Simulation summary

With r2SCAN-D4//ωB97X-D3(BJ), we obtain for the gas-phase ligand exchange Pt(MeCp)(CH3)3 + AlCl3 → Pt(CH3)3Cl + Al(MeCp)Cl2 (remark: not checked against measurements) a ΔH_rxn at 298 K of 83.5 kJ/mol.